Simulation summary

formula  space group  system  experiment  theory  remark  result
ZrTiSe4  P2/m  sheet, 1 layer  -  LDA  doubtful  density of states within about 0.2 eV of the Fermi level 0.182 states/eV per atom
TiPtSi2  Pm  -  -  PBEsol  -  density of states within about 0.4 eV of the Fermi level 0.598 states/eV per atom
NiFe  P-6m2  (11-20) surface, 4.9 Å film  -  PBE  -  magnetic moment 1.8 μB per atom
chalcopyrite ZnGeP2  I-42d  -  static permittivity 11.48 (chalcopyrite)  PBE  doubtful  static dielectric constant 14